rhombohedral Ca2 N1 [R-3m] | phonons alone in r2SCAN, at 300 K | electron MFP at 300 K (r²SCAN, incl. SOC correction if any): 34.1 nm | phonon contribution to the electrical resistivity at 300 K at the r2SCAN level, with any spin-orbit coupling (SOC) correction included: 9.83 μΩ-cm
orthorhombic B12 Ru1 W2 [Immm] | time-dependent r2SCAN | energy loss at the strongest EEL peak by time-dependent density functional theory: 26.1 eV